DFT results

When Sc<sub>Si</sub> in 4H-silicon carbide (4H polytype, charge 0, spin 1/2, on the quasi-cubic site of Si, about Cs symmetry, nucleus: C with 4 Si at 1.90 to 1.93 Å, 3.18 Å from the atom with the most spin) is calculated with DFT-HSE06, the ¹³C hyperfine A-tensor eigenvalue closest to zero is -1.01 MHz, the ¹³C hyperfine tensor eigenvalue with the second-largest absolute value is -1.28 MHz, the ¹³C hyperfine tensor eigenvalue with the largest absolute value is 9.08 MHz and the part of the ¹³C hyperfine constant a<sub>iso</sub> due to core-electron spin polarization is -3.94 MHz.
We ran DFT-HSE06 on the (Be<sub>C</sub> + Sn<sub>C</sub>) complex in diamond (carbon) (charge +1, spin 1/2, about Cs symmetry, nucleus: C with 4 C at 1.52 to 1.55 Å, 2.37 Å from the atom with the most spin, mean of 4 alike) and found that its ¹³C hyperfine A-tensor eigenvalue closest to zero is 5.65 MHz, its ¹³C hyperfine tensor eigenvalue with the second-largest absolute value is 5.77 MHz, its ¹³C hyperfine tensor eigenvalue with the largest absolute value is 14.9 MHz and its part of the ¹³C hyperfine constant a<sub>iso</sub> due to core-electron spin polarization is -3.09 MHz.